Calculated properties

formula & space group & system & functional & remark & energy of cleavage [J/m2] \\
\hline
Cr2O5 & Pmmn & sheet, 2 layers & rev-vdW-DF2 & doubtful & 0.3 \\
ordered W$_{0.5}$Mo$_{0.5}$S$_{1.5}$Te$_{0.5}$ & No. 31 & sheet, 2-layer & PBE+D3(BJ) & - & 0.6 \\
BiSbSeTe$_2$ & No. 160 & sheet, 2-layer & PBE+D3(BJ) & - & 0.4 \\
3R-molybdenum disulphide & No. 160 & sheet, layer number N = 1 & PBE+D3(BJ) & - & 0.5 \\